## Sc,Cl-codoped monoclinic Hf0.5Zr0.5O2 (P21/c) with Sc on 6.25% of cation sites and Cl on 3.12% of anion sites, fully relaxed Hf15Zr15Sc2O62Cl2 supercell, one special quasi-random structure
r²SCAN+rVV10 results
effective coordination number of Sc: 6.0
mean bond length of Sc: 2.141 Å
effective coordination number of Hf: 6.7
mean bond length of Hf: 2.132 Å
effective coordination number of Zr: 6.6
mean bond length of Zr: 2.146 Å

## centrosymmetric orthorhombic (Pbcn) Hf0.75Zr0.25O2 with Sc dopants on 12.5% of the metal sites and dopant-compensating vacancies on 3.12% of the O sites, fully relaxed Hf21Zr7Sc4O62 supercell, one special quasi-random structure
r²SCAN+rVV10 results
effective coordination number of Sc: 5.1
mean bond length of Sc: 2.060 Å
effective coordination number of Hf: 5.7
mean bond length of Hf: 2.075 Å
effective coordination number of Zr: 5.8
mean bond length of Zr: 2.098 Å